Calculated properties

When the ligand transfer F* + Sn(acac)2 → acac* + SnF(acac), which hands acac to a top In atom (originally bonded to 6 F) on InF<sub>3</sub>(01-12) surface (periodic surface cell, 1.17 nm² in area) is calculated with rev-vdW-DF2//r2SCAN+rVV10 (remark: not checked against measurements), the ΔE (separated reactants → separated products) is -0.58 eV. We ran r2SCAN+rVV10 on the reaction O-H* + B2H6 → O-BH2* + BH3* + H2 (with further changes of bonds) on OH-terminated amorphous SiO<sub>2</sub> (4.1 OH nm⁻²) (1.45 nm² of surface per supercell) (remark: not checked against measurements; one patch of a glass that a learned potential made; other bonds change too; the slab has a lower form) and found that its ΔE, separated reactants → adsorbed products is -0.08 eV, its reaction energy between isolated reactants and isolated products is 0.11 eV and its E<sub>des</sub> of the gaseous product is 0.18 eV. When Al(N(CH<sub>3</sub>)<sub>2</sub>)3F* → Al(N(CH<sub>3</sub>)<sub>2</sub>)2F* + N(CH<sub>3</sub>)<sub>2</sub>* on the Al-terminated Al<sub>3</sub>Ta(110) surface is calculated with RPBE//rev-vdW-DF2 (remark: this method puts whole depositions too far uphill), the ΔE of reaction with adsorbates at infinite separation is -1.20 eV. We ran rev-vdW-DF2 on CH<sub>2</sub>(a) → CH(a) + H(a) on IrAl(110)-Al/Ir (remark: not checked against measurements) and found that its ΔE of reaction with adsorbates at infinite separation is -0.15 eV.